Simulation summary

| Compound | Symmetry | Case | Functional | Remark | Result |
|---|---|---|---|---|---|
| adsorbed Al(CH3CH(CH2)CH3)2Cp on the aluminum-terminated (10-11) face of Ni2Al3 | - | - | detailed balance with unit sticking on optB88-vdW//rev-vdW-DF2 | the same calculation in rev-vdW-DF2 missed its lab check on binding energies; an adsorbate's ring lies on the surface, and has nearly left its metal | log10 k_des(200 °C) in s⁻¹ -3.2; log10 k_des(300 °C) in s⁻¹ 0.8; log10 k_des(400 °C) in s⁻¹ 3.6 |
| As2Se3 (arsenic triselenide) | C2/m, #12 | substitutional Li on the As site (LiAs), Wyckoff position 4i, 6-fold coordinated by Se, average bond length 2.68 Å | DD-RSH-CAM | this method missed its lab check | (0/2-) level relative to the valence band maximum 0.11 eV; (0/2-) level's depth below the conduction band minimum 0.83 eV |